Simulation summary

| formula | symmetry | system | theory | remark | result |
|---|---|---|---|---|---|
| Aurivillius-phase calcium bismuth tantalate | Cmc2$_{1}$ | $\mathrm{Va_{O}}$, at (0, 0.33, 0.43), Wyckoff 4a | r2SCAN with HSE06 band edges | further charges may be stable | unpaired-electron count n$_{unp}$ at a net charge of +2 0.00; unpaired-electron count n$_{unp}$ at a net charge of +1 1; unpaired-electron count n$_{unp}$ at a net charge of 0 0.00 |
| ordered MgSe$_{0.75}$S$_{0.25}$ | Pmn2$_{1}$ | $\mathrm{N_{Se}}$, 4b site (0.25, 0.33, 0.12), under growth conditions most favorable to the defect | r2SCAN+rVV10 with HSE06 band edges | - | formation energy for E$_{F}$ in the middle of the band gap 1.48 eV |
| palladium gallium phosphide (Pd$_{5}$GaP) | P4/mmm | (101) surface plane, outermost layer half a plane of Pd, subsurface Pd and Pd | r2SCAN | - | Pd surface-atom displacement along the outward normal, referenced to the slab center -0.19 Å |
| magnesium monoxide | - | ($\mathrm{B_{Mg}}$–$\mathrm{Ga_{Mg}}$) defect complex | PBE0 | - | binding energy (isolated defects minus complex) for $\mathrm{B_{Mg}}$[+] + $\mathrm{Ga_{Mg}}$[+] -> ($\mathrm{B_{Mg}}$-$\mathrm{Ga_{Mg}}$)[2+] 0.02 eV; binding energy (isolated defects minus complex) for $\mathrm{B_{Mg}}$[+] + $\mathrm{Ga_{Mg}}$[−] -> ($\mathrm{B_{Mg}}$-$\mathrm{Ga_{Mg}}$)[0] 1.20 eV |